First-principles data

Q: What does r2SCAN give for orthorhombic Al3InO4 (space group Amm2) (remark: doubtful: the cell and its end members may not have kept one structure)?
A: The enthalpy of mixing ΔH_mix from the I4/mmm end members InO and AlO is -20.70 meV/atom.